Calculated properties

formula & symmetry & case & method & result \\
\hline
ordered ZnGe$_{0.5}$Si$_{0.5}$As$_2$ & I$\bar{4}$ & - & r2SCAN & density 5.01 g/cm³; energy above competing phases 0 meV/atom; cohesive energy 3.13 eV/atom \\
AsTe & Fm-3m & - & G0W0 from r2SCAN & lifetime of electrons at 2 eV by G0W0 7.4 fs; inelastic mean free path of electrons at 2 eV by G0W0 12.1 nm; inelastic mean free path of electrons at 5 eV by G0W0 2.5 nm; lifetime of holes at 2 eV by G0W0 9.5 fs; inelastic mean free path of holes at 2 eV by G0W0 12.6 nm \\
PdAu$_2$Pb$_2$ & R$\bar{3}$m & - & r2SCAN & volume 23 Å³ per atom \\
InSbS2 & R-3m & (01-12) surface & r2SCAN+rVV10 & surface energy 0.2 J/m² \\
K$_2$Pb$_2$O$_3$ & I2$_1$3 & - & at 0 K, r2SCAN+rVV10 & largest clamped Pockels coefficient r 0.50 pm/V; largest clamped n³r 5.3 pm/V; clamped n³r over the permittivity along the field in the best direction 0.55 pm/V \\
Y$_2$FeSbO$_7$ & Imma & - & r2SCAN+U & volume 12 Å³ per atom \\
columbite-type cadmium metaniobate & - & - & DD-r2SCANH with spin-orbit coupling & excess of the least direct gap over the band gap by DD-r2SCANH 0.03 eV \\
ordered Sn$_{0.125}$Si$_{0.875}$ & P$\bar{4}$3m & - & r2SCAN+rVV10 & energy of formation 0.1 eV per atom \\